Computed values

1. FeNi3CuAl3 (P4mm, No. 99): DFT-LDA ΔEf -0.5 eV/atom
2. Ba2ZrTiO6 (I4mm, No. 107), fixed Pb2ZrTiO6 cell: DFT (PBEsol) electron effective mass 0.59 m_e
3. CaZrTa2O8 (C2, No. 5), -1% biaxial strain parallel to (100): DFT (PBEsol) unit cell dimension a 6.818 Å, b 10.62 Å, c-axis length 4.944 Å, mass per unit volume 7.521 g/cm3, average nearest-neighbour interatomic distance 1.958 Å, minimum first-shell coordination distance d_min of Zr 2.141 Å
4. Hf2TiMoSi4 (Pm), +2% biaxial strain in the (001) plane: r2SCAN meta-GGA unit cell dimension a 5.176 Å, b 3.789 Å, c-axis length 6.516 Å, mass per unit volume 7.967 g/cm3, average nearest-neighbour interatomic distance 2.537 Å, minimum first-shell coordination distance d_min of Mo 2.630 Å